CCCCC(a) → CCC(a) + C2(a) on the ruthenium (10-15) surface / harmonic transition-state theory on rev-vdW-DF2 (remark: this method missed its lab check on barriers) / log10 of the forward rate constant in s⁻¹ (200 °C) 5.6 / log10 of the forward rate constant in s⁻¹ (300 °C) 7.0 / log10 of the forward rate constant in s⁻¹ (400 °C) 8.0 / log10 of the backward rate constant in s⁻¹ (300 °C, per site at unit coverages) -1.1
cleavage of HCl* to Cl* + H* on Mo(110) with a preadsorbed O adlayer of areal density 10.7 nm⁻², 1.12 nm² cell / harmonic transition-state theory on r²SCAN+rVV10//rev-vdW-DF2 (remark: the same calculation in rev-vdW-DF2 missed its lab check on clean surfaces' barriers; an adsorbed state may be short-lived; the layer has a lower arrangement that the search missed; the saddle is mainly another motion than the bond's breaking) / log10 of the forward rate constant in s⁻¹ (200 °C) 9.5 / log10 of the forward rate constant in s⁻¹ (300 °C) 10.0 / log10 of the forward rate constant in s⁻¹ (400 °C) 10.5